Calculated properties

Task: estimate the r²SCAN result for Pt$_7$Nb in P$\bar{1}$, triclinic.
Answer: DOS within ~0.4 eV of E$_F$ 0.765 states/eV per atom

Q: What does r²SCAN give for a neutral gold-site vacancy in AuAgBa$_2$Sb$_2$ in P$\bar{6}$m2, hexagonal (24-site supercell)?
A: The DOS within ~0.4 eV of E$_F$ is 0.191 states/eV per atom.